Computed values

Within r²SCAN, MoPZr [Pnma] is found to have a PDOS(EF) of zirconium 4d orbitals per eV per atom of Zr of 0.71, a PDOS(EF) of molybdenum 4d orbitals per eV per atom of Mo of 1.22 and a PDOS(EF) of phosphorus 3p orbitals per eV per atom of P of 0.13.